When FeW (space group Pm$\bar{3}$m) is calculated with EAM (force field), the mixing energy relative to W and Fe in the Im$\bar{3}$m structure is -234.5 meV/atom.